| compound | system | functional | total IAO charge on the outer water molecules [e] |
|---|---|---|---|
| aqueous [GeF5(H2O)]⁻ | octahedral, singlet | ωB97M-V/SMD//B3LYP-D4 with 12 explicit outer waters | 0.03 |